First-principles data

trigonal MoSeTe [P-3m1, #164], neutral Se-site vacancy (site 2 of 2), 36-atom cell by r2SCAN+rVV10 (remark: doubtful) → M$_{tot}$ per cell 0.124 μ_B, largest local magnetic moment (spin contribution) 0.027 μ_B
trigonal ZnHgCd$_{4}$Se$_{6}$ [P3m1, #156], Ag substitutional on Cd (site 3 of 4), 1 in 16 by SOGGA (remark: doubtful: the moment doesn't fit the electron count, so bands are partly filled on this k-mesh) → M$_{tot}$ per cell 0.554 μ_B, largest local magnetic moment (spin contribution) 0.066 μ_B
MgAl2O4 [Cmcm], Ag substituting for Mg, 1 in 10 by MS1 → M$_{tot}$ per cell 1 μ_B, largest local magnetic moment (spin contribution) 0.466 μ_B
trigonal ZnHgMg$_{2}$S$_{4}$ [P3m1, #156], Tl substitutional on Hg, 1 in 4 by Hartree-Fock → M$_{tot}$ per cell 1 μ_B, largest local magnetic moment (spin contribution) 0.340 μ_B
Sr2CoWO6 [P21/c], Mo substituting for W, 1 in 4 by r2SCAN+rVV10 → M$_{tot}$ per cell 12 μ_B, largest local magnetic moment (spin contribution) 2.664 μ_B
YScO3 [R3], Ti substituting for Sc (site 2 of 2), 1 in 8 by GGA-PBEsol → M$_{tot}$ per cell 1 μ_B, largest local magnetic moment (spin contribution) 0.576 μ_B
hexagonal BeNaAs [P6$_{3}$/mmc, #194], Pb substitutional on Na, 1 in 8 by mBJ (remark: doubtful) → M$_{tot}$ per cell 0.469 μ_B, largest local magnetic moment (spin contribution) 0.119 μ_B
tetragonal Al$_{4}$InP$_{2}$As$_{3}$ [I-4m2, #119], Cd substitutional on In, 1 in 5 by r2SCAN+rVV10 (remark: doubtful: the moment doesn't fit the electron count, so bands are partly filled on this k-mesh) → M$_{tot}$ per cell 0.630 μ_B, largest local magnetic moment (spin contribution) 0.045 μ_B
monoclinic Hg$_{2}$Cd$_{3}$MgS$_{6}$ [Cm, #8], Au substitutional on Hg (site 1 of 2), 1 in 6 by DFT-LDA (remark: doubtful: the moment doesn't fit the electron count, so bands are partly filled on this k-mesh) → M$_{tot}$ per cell 0.611 μ_B, largest local magnetic moment (spin contribution) 0.127 μ_B
monoclinic OsCs$_{2}$O$_{2}$F$_{4}$ [C2/m, #12], neutral native F interstitial, 36-atom cell by r2SCAN+D3(BJ)-ATM → M$_{tot}$ per cell 1 μ_B
Mg7CoGe6O21 [P-1], close pair by r²SCAN → M$_{tot}$ per cell 2 μ_B, largest local magnetic moment (spin contribution) 0.796 μ_B
orthorhombic TiSc$_{2}$SrO$_{6}$ [Pmn2$_{1}$, #31], K substitutional on Sr, 1 in 4 by GGA-PBEsol → M$_{tot}$ per cell 1 μ_B, largest local magnetic moment (spin contribution) 0.431 μ_B
orthorhombic InSc$_{3}$Y$_{2}$N$_{6}$ [Pmm2, #25], neutral Sc-site vacancy (site 3 of 3), 24-atom cell by DFT-LDA (remark: doubtful: the moment doesn't fit the electron count, so bands are partly filled on this k-mesh) → M$_{tot}$ per cell 0.683 μ_B, largest local magnetic moment (spin contribution) 0.265 μ_B
tetragonal MoKPO$_{5}$Cl [P4/nmm, #129], Se substitutional on P, 1 in 4 by r2SCAN+D3(BJ)-ATM → M$_{tot}$ per cell 3 μ_B
rhombohedral GaLaO$_{3}$ [R-3c, #167], W substitutional on La, 1 in 6 by mTASK → M$_{tot}$ per cell 3 μ_B, largest local magnetic moment (spin contribution) 2.423 μ_B
RbSSe₂Sn [No. 2], P dopant on a Se site (P_Se) (5-fold site), sublattice concentration 1/12 by MS1 → M$_{tot}$ per cell 1.002 μ_B, largest local magnetic moment (spin contribution) 0.296 μ_B